Calculated properties

Within LC-ωPBE-D3(BJ)/SMD//B3LYP-D4, the reaction H₂O + Si(OH)(SiH₃)₂(SnH₃) → Si(OH)₂(SiH₃)(SnH₃) + SiH₄ in aqueous solution (un-ionized molecules at 1 M in pure water, without explicit solvation) (remark: checked against only a few measurements) is found to have a ΔG of reaction (25 °C) of -83.1 kJ mol⁻¹. ytterbium-doped zinc blende GaN, 4.17 at.% on the cation sublattice (zero pressure, one Ga₄₆Yb₂N₄₈ SQS) was studied in r2SCAN+rVV10, where its cell volume normalised by the number of cation sites equals 23.03 Å³. Within ωB97M-V//r2SCAN+rVV10, the reaction O-H* + AlMe3 → O-AlMe2* + CH4 (first ligand exchange) on OH-terminated amorphous Ta₂O₅ (4.7 OH/nm²) (A = 1.27 nm² per surface cell) (remark: r2SCAN+rVV10 missed its lab check on barriers; one patch of a glass that a learned potential made) is found to have a transition-state energy relative to the adsorbed state of 0.43 eV, an energy of the transition state above the separated reactants of -1.30 eV and a barrier for the back reaction of the adsorbed products of 1.76 eV. Within r2SCAN+rVV10, the reaction Sn (adatom) + Sb (top layer) → Sn (top layer) + Sb (adatom) (an adatom's exchange into the top layer) on clean Si(001)-2×1, with its top layer of Sb (2.36 nm² cell) (remark: not checked against measurements; the path was followed in a higher electronic state) is found to have an energy of reaction of 0.59 eV. Mg at an interstitial site in zinc oxide was studied in r2SCAN with HSE06 band edges (remark: a further charge may be stable; a lower state may be missing), where its highest thermodynamically stable charge state equals 2 e and its lowest stable charge state equals 0.00 e. The band of the umbrella of CH3 bonded to N (2 modes per cell) at the reacting site after the step O-H* + SiMe2(NMe2)2 → O-SiMe2(NMe2)* + HNMe2 on OH-covered monoclinic HfO₂(1̄11) (2.3 terminal OH nm⁻², 2.3 bridging OH nm⁻²) (in-plane cell area of 1.3 nm²) was studied in r2SCAN+rVV10 (remark: not checked against measurements; the product may have lower forms), where its IR band intensity per simulation cell (electric field along the surface normal) equals 0.3 km/mol. Within PBE0-D3(BJ) on a saddle from the learned potential OrbMol-v2, the gas-phase ligand exchange Ru(dmpd)2 + AlH3 → RuH(dmpd) + AlH2(dmpd) (dmpd: 2,4-dimethylpentadienyl) (remark: not checked against measurements; DFT didn't confirm this saddle) is found to have a zero-point-exclusive TS energy relative to the reactants at infinite separation (S = 0 path, elementary step 2 of 2) of -84.1 kJ mol⁻¹. Within CCSD(T)//ωB97X-D3(BJ), the gas-phase dissociative ionization e⁻ + Rh(MeCp) → Rh⁺ + MeCp + 2 e⁻ (remark: not checked against measurements; a large triples correction; an atom's spin-orbit lowering may be too small) is found to have a thermodynamic threshold energy at 0 K of 10.68 eV. Mo(NH₃)I(ad) → Mo(NH₃)(ad) + I(ad) on β-Mo₂N(001) (Mo/N-terminated) was studied in RPBE//rev-vdW-DF2 (remark: this method puts whole depositions too far uphill), where its surface reaction energy ΔE, each adsorbate in its own cell equals -0.04 eV. A defect pair of substitutional C on the Si site and Cu at an interstitial site in low quartz (silica) (charge 0, spin 1/2, about C2 symmetry, nucleus: O with 2 Si at 1.61 Å, 3.14 Å from the atom with the most spin, mean of 2 alike) was studied in DD-PBE0 on HSE06 geometries, where its a_iso(¹⁷O) equals -0.91 MHz, its anisotropic ¹⁷O hyperfine coupling constant b (A∥ = a + 2b) equals -0.57 MHz, its ¹⁷O nuclear quadrupole coupling e²Qq/h equals -5.54 MHz and its atomic spin population (Voronoi partitioning) equals 0.003 electrons. The reaction OH* + APTES → C9H22NO3Si* + H2O (APTES = (3-aminopropyl)triethoxysilane) on a-Al₂O₃ with a surface OH coverage of 7.2 per nm² (A = 1.11 nm² per cell) was studied in HSE06-D3(BJ)//r2SCAN+rVV10 (remark: not checked against measurements; one patch of a glass that a learned potential made; the slab has a lower form), where its adsorbed-product state energy with respect to the isolated reactants equals -1.58 eV, its ΔE, separated reactants → separated products equals -0.64 eV and its reaction energy for desorption of the gaseous product equals 0.94 eV. A neutral B atom on C's site in H-covered 4H-SiC(000-1) (0.98 nm² cell) was studied in HSE06-D3(BJ)//r2SCAN+rVV10 (remark: r2SCAN+rVV10 missed its lab check), where its segregation energy from the fifth atomic layer to the top atomic layer (negative if favourable) equals -0.36 eV, its ΔE_seg from the 5th to the 3rd atomic layer (negative favours segregation) equals -0.06 eV and its segregation energy from the fifth atomic layer to the top atomic layer, with that site's H gone to the gas as ½ H2 (negative if favourable) equals 0.56 eV. An O atom (bonded to 3 In and 1 Ga; 3.01 Å from the defect) at an O vacancy holding one H (charge +1; as H on metal; the missing O was bonded to 2 In and 2 Ga; nearest metals In at 2.0 Å, Ga at 2.3 Å, In at 2.3 Å, Ga at 2.4 Å and In at 2.9 Å) in In-Ga-Zn oxide (amorphous, 3:2:1 metal atomic ratio) was studied in LAK on r2SCAN geometries (remark: such values missed their lab check; a learned potential made the glass), where its nuclear quadrupole coupling constant C_Q of ¹⁷O equals 1.71 MHz. a free-standing (101) film of 8 cation layers cut from polar orthorhombic (Pca21) Hf0.5Zr0.5O2 (polar axis c, Hf and Zr in alternate planes, with 1 × (O²⁻ added on the positive face and O²⁻ taken off on the negative face) per 37 Å² cell) was studied in r2SCAN+rVV10 (remark: not checked against measurements; it may have no barrier to the lower form; only metastable), where its average Bader charge per cation in cation layer 1 from the P+ surface equals 2.57 e, its average Bader charge per cation in cation layer 2 from the P+ surface equals 2.65 e, its average Bader charge per cation in cation layer 3 from the P+ surface equals 2.66 e, its average Bader charge per cation in cation layer 4 from the P+ surface equals 2.67 e, its average Bader charge per cation in cation layer 5 from the P+ surface equals 2.66 e and its average Bader charge per cation in cation layer 6 from the P+ surface equals 2.65 e. Within rev-vdW-DF2, the reaction 3/2 RuSi(s) + Ru(chd)(CO)3(g) → 3/2 SiO2(s) + 5/2 Ru(s) + 7 C(s) + 2 CH4(g) (chd: 1,3-cyclohexadiene) (remark: this method missed its lab check, putting depositions too far uphill) is found to have an electronic energy change of the reaction, ΔE of -9.11 eV, a Gibbs free energy of reaction at 200 °C and 1 bar partial pressure of each gas of -9.02 eV, a Gibbs free energy of reaction at 300 °C and 1 bar partial pressure of each gas of -8.99 eV and a Gibbs free energy of reaction at 400 °C and 1 bar partial pressure of each gas of -8.95 eV. Substitutional Ce on the Zr site in polar orthorhombic zirconium dioxide was studied in r2SCAN with HSE06 band edges (remark: a further charge may be stable; not checked against measurements), where its lowest stable charge state equals -1 e. Within DD-PBE0 on HSE06 geometries, interstitial N in 4H-SiC (P63mc) (4H polytype, charge +2, spin 1/2, about Cs symmetry, nucleus: C with 4 Si at 1.84 to 1.90 Å, 2.73 Å from the atom with the most spin, mean of 2 alike) is found to have an isotropic ¹³C hyperfine coupling constant of 7.73 MHz, a dipolar ¹³C hyperfine coupling constant T (A∥ = a_iso + 2T) of 2.92 MHz and an atomic spin population (Voronoi partitioning) of 0.024 electrons. An O atom (bonded to 3 In; 2.88 Å from the defect) at interstitial H (charge -1; as H on metal; nearest metals In at 1.9 Å, In at 2.0 Å, Ga at 3.2 Å, Ga at 3.3 Å and In at 3.3 Å) in In-Ga-Zn oxide (amorphous, 2:1:1 metal atomic ratio) was studied in HSE06 on r2SCAN geometries (remark: such values missed their lab check; a learned potential made the glass; usually not the lowest form at this charge), where its nuclear quadrupole coupling constant C_Q of ¹⁷O equals 4.32 MHz. Rh vacancy migration in rhodium metal (#225) (diffusion of the material's own atoms) was studied in r2SCAN, where its activation energy of diffusion with equilibrium vacancies equals 3.72 eV. Within LDA, anatase-phase TiO₂ in which 2 Y and 1 W replace Ti atoms in a cell of 8 formula units (lowest-energy arrangement identified, zero stress, space group P1, ideal anatase setting with a ≤ b, monodomain, clamped (constant-strain) response at 0 K) (remark: the same calculation in r2SCAN+rVV10 missed its lab check; the anatase cell is partly reconstructed; a very soft mode makes the permittivity uncertain along one axis; functionals disagree over twofold along one direction; the cell is polar, so this may be a frozen ferroelectric's response) is found to have a lowest principal static k-value of 15.7, a principal static dielectric constant ε_2 (ε_1 ≤ ε_2 ≤ ε_3) of 28.0 and a largest principal zero-frequency dielectric constant of 211. the gas-phase reaction SbMe2(NHtBu) → SbMe2 + NHtBu was studied in ωB97M-V//PBE0-D3(BJ) (remark: not checked against measurements), where its bond-breaking enthalpy at 298 K equals 249.7 kJ mol⁻¹, its Gibbs energy change on reaction at 298 K and 1 bar equals 194 kJ mol⁻¹, its Gibbs energy change on reaction at 500 K and 1 bar equals 155 kJ mol⁻¹ and its Gibbs energy change on reaction at 700 K and 1 bar equals 116 kJ mol⁻¹. IrIn3 (Pnma) (r2SCAN structure, axes c < a < b) was studied in HSE06 + Boltzmann transport with a constant mean free path (remark: not checked against measurements), where its transverse orbital magnetoresistance Δρ/ρ at Bλ = 100 T nm (averaged over three axes) equals 3.2 %, its transverse orbital magnetoresistance Δρ/ρ at Bλ = 1000 T nm (averaged over three axes) equals 76 %, its orbital Δρ/ρ (B ∥ I, three-axis average, Bℓ = 100 T nm) equals 2.2 % and its orbital Δρ/ρ (B ∥ I, three-axis average, Bℓ = 1000 T nm) equals 38 %. cleavage of hydrogen from surface-bound CH₂C(CH₂)NH₂, with CH₂C(CH₂)NH and H both staying adsorbed, on NiSi₂(111) terminated by silicon was studied in harmonic transition-state theory on RPBE//rev-vdW-DF2, where its decadic logarithm of the forward rate coefficient in s⁻¹ at 200 °C equals 6.3, its decadic logarithm of the forward rate coefficient in s⁻¹ at 300 °C equals 7.4, its decadic logarithm of the forward rate coefficient in s⁻¹ at 400 °C equals 8.2 and its common logarithm of the rate constant of the back reaction in s⁻¹ per site, at 300 °C and unit coverages equals 4.9. Substitutional Pt on the Si site in beta-silicon nitride (charge-state-specific ground-state geometry) was studied in DD-r2SCAN (remark: not checked against measurements), where its relaxation volume in charge state 0 equals 5.7 Å³, its dE_f/dε for biaxial strain in the (001) plane, tension positive, q = 0 equals -178 meV/%, its lowest slope of formation energy vs. tensile strain among defect orientations, uniaxial stress along [100], charge 0 equals -244 meV/% and its strain derivative of the defect formation energy for uniaxial stress along [100] (tensile strain positive), charge state 0, maximum over defect orientations equals 60 meV/%. Methoxo(methyl)bis(methylcyclopentadienyl)hafnium adsorbed on a full inhibitor layer of butanal (bound by butanal → C4H7O* + ½ H2; 4.0 per nm²) on bare (110) face of tungsten (A = 1.48 nm² per cell) was studied in r2SCAN+rVV10 (remark: not checked against measurements), where its energy of molecular adsorption, with negative values meaning bound equals -0.78 eV. The reaction GaI* + F* + HI(g) → GaI2* + HF(g) at a top Ga atom (originally bonded to 5 F) on fivefold site of GaF₃(011̄2) (surface area of 2.01 nm² per cell) was studied in RPBE//r2SCAN+rVV10 (remark: not checked against measurements; a state may be metastable), where its reaction energy ΔE for taking up the ligand equals 0.56 eV. A Ga atom (neighbours O at 1.82, 1.83, 1.91 and 1.94 Å; nearest metal Zn at 3.16 Å) in In-Ga-Zn oxide (amorphous, 1:2:1 metal atomic ratio) (pristine, quenched model 4) was studied in r2SCAN (remark: not checked against measurements; a learned potential made the glass), where its initial-state ΔBE(Ga 1s) vs. the Ga mean in the defect-free film equals 0.31 eV. Within a collision-limit estimate on PBE0-D3(BJ) with Lindemann falloff, the gas-phase reaction CF3CHO → CF3CO + H (remark: not checked against measurements) is found to have a log10 of the upper limit to the rate constant in s⁻¹ at 300 °C in 100 Pa of N₂ of -17.1. the seventh intermediate in the aqueous cleavage of the Si-N bond of Si(NH2)3-NHSi(NH2)3 (a cluster model of silicon nitride) by HF with H3O⁺ (3 further explicit waters, etchant at 1 mol/L, its parts already together, associative path; at this point: adduct) was studied in ωB97M-V/SMD//B3LYP-D4, where its Si-N WBO (bond to leaving group) equals 0.44, its intrinsic atomic orbital (IAO) charge on the Si center equals 1.78 e and its q_IAO(leaving N) equals -0.93 e. Within ωB97X-D3(BJ), gaseous Ir(cyclo[CH2CHCHCHCHCH])(EtCp) is found to have a dipole moment μ of 1.14 D. Within HSE06 on r2SCAN geometries, an O atom (bonded to 1 Ga and 3 Zn; 2.96 Å from the defect) at an O vacancy holding one H (charge -1; as H on metal; the missing O was bonded to 1 In and 3 Zn; nearest metals Ga at 1.5 Å, In at 1.8 Å, Zn at 2.5 Å, Zn at 2.6 Å and Zn at 3.3 Å) in In-Ga-Zn oxide (amorphous, 1:1:4 metal atomic ratio) (remark: such values missed their lab check; a learned potential made the glass; metals trap two of the electrons, and in HSE06 such forms are almost never as stable as charge +1; the sign means little, as η is near 1) is found to have a nuclear quadrupole coupling constant C_Q of ¹⁷O of -3.12 MHz. gaseous [CoI2]2 was studied in PBE0-D3(BJ) (remark: a ground state's spin is unsure), where its energy of the septet relative to the singlet equals 4.0 kJ/mol.